Simulation summary

Task: estimate the DFT-r2SCAN result for Ag impurity at the (20-21) symmetric tilt boundary with [1-210] tilt axis in hexagonal close-packed Ru (solute on the Ru site 2.4 Å away from the interface plane, boundary area of 0.72 nm² per solute atom) (remark: this method missed its lab check).
Answer: impurity segregation energy with respect to the substitutional position in bulk Ru (negative = attractive) -0.19 eV

Task: estimate the RPBE result for Ag at the coincidence boundary between Ru (0001) and trigonal α-quartz SiO2 (0001) terminated by O (solute coverage 1 atom per 0.82 nm², 13:4 coincidence cell, 13.9° rotation, SiO2 strained -0.9% and -0.9%) (remark: not checked against measurements; an idealized interface, with no sites tried inside the SiO2).
Answer: solute segregation energy to the lowest-energy site from a substitutional site in bulk Ru (negative if bound) -1.49 eV